Simulation summary

## reaction Ru(Cp)* + H* → Ru* + CpH* on Al-terminated RuAl(100)
rev-vdW-DF2 results
remark: the saddle is only one stage's, and another may be higher; DFT didn't follow the whole path; the saddle is mainly another motion than the bond's breaking
Ru-C distance in the transition state (breaking bond): 2.20 Å
C-H distance in the transition state (forming bond): 1.11 Å
magnitude of the transition state's imaginary frequency (rigid slab): 100 cm-1
net Bader charge on the adsorbate in the transition state: -2.44 e
zero-point correction to the forward barrier: 0.05 eV